DFT results

Formula & Symmetry & Case & Functional & Remark & Result \\
\hline
α-cristobalite SiO2(101) with a single-silanol density of 4.9 nm⁻² & - & band of the O-H stretch of OH bonded to Si (one mode per cell) at the reacting site after the step O-HfBr3* + H → O-HfBr2* + HBr (earlier: HfBr4 binds at O-H and loses Br as HBr), 1.6 nm² cell & rev-vdW-DF2 & such values missed their lab check in r2SCAN+rVV10; the product may have lower forms & band position (harmonic approximation) 3691 cm⁻¹ \\
otherwise H-terminated Si(110) & - & band of the Si-H stretch of SiH3 bonded to Ge (one mode per cell) at the reacting site after the step Si2H6(g) → SiH3* + SiH3* (at two bonded surface atoms (bare Si and bare Ge)), 1.3 nm² cell & PBEsol & the product may have lower forms & band position (harmonic approximation) 2167 cm⁻¹ \\
wurtzite GaN & P63mc & B on Ga's site, charge +1, C3v symmetry, local vibrational mode: the 3rd highest of 6, mostly of atoms other than the defect's B, in a phonon gap & HSE06 at r2SCAN's lattice & its lab check passed, but had no case like this & harmonic wavenumber ν̃ 500 cm⁻¹ \\
B4 ZnO & - & substitutional aluminum impurity at the zinc site complexed with a substitutional copper impurity at the zinc site, charge +1, Cs symmetry, local vibrational mode: the 2nd highest of 7 & HSE06 at r2SCAN's lattice & its lab check passed, but had no case like this & harmonic wavenumber ν̃ 697 cm⁻¹ \\
β-Si3N4(0001) covered with NH2 (6.0 nm⁻²) and NH (6.0 nm⁻²) & - & band of the bend of NH bonded to two Si (the higher in wavenumber of 2 such; one mode per cell) at the reacting site after the step Ru(chd)(CO)3 → Ru(chd)(CO)2* + CO (chd = 1,3-cyclohexadiene), 1.5 nm² cell & r2SCAN+rVV10 & such values missed their lab check in r2SCAN+rVV10; the product may have lower forms & band position (harmonic approximation) 1194 cm⁻¹ \\
clean (-111) facet of m-HfO2 & - & gain peak (mostly the symmetric C-H stretch of CH3 bonded to Si; the lower in wavenumber of 2 such) in the infrared difference spectrum (after less before, reacting groups only, field normal to the surface, 20 cm-1 line width) of the step SiMe3Cl → SiMe3* + Cl*, 1.3 nm² cell & r2SCAN+rVV10 & such values missed their lab check in r2SCAN+rVV10; the product may have lower forms & band position (harmonic approximation) 2960 cm⁻¹ \\
pristine Ru(0001) & - & band of the Ru-C stretch of C bonded to O and Ru (one mode per cell) at the reacting site after the step Ni(CO)4 → Ni(CO)3* + CO*, 1.0 nm² cell & r2SCAN+rVV10 & such values missed their lab check in r2SCAN+rVV10; the product may have lower forms & band position (harmonic approximation) 476 cm⁻¹ \\
4H-SiC & P63mc & C on Si's site next to C on Si's site, 4H polytype, charge +1, C1 symmetry, local vibrational mode: the 2nd highest of 5 & r2SCAN & may lie within the host's longitudinal optical band & harmonic wavenumber ν̃ 989 cm⁻¹; harmonic frequency with both ¹²C atoms of the defect replaced by ¹³C 970 cm⁻¹ \\